Simulation summary

* Pd10SeS [No. 2]: r2SCAN meta-GGA (remark: doubtful: the cell and its end members may not have kept one structure) formation energy referenced to the C2/m phases of Pd5Se and Pd5S 0.855 meV per atom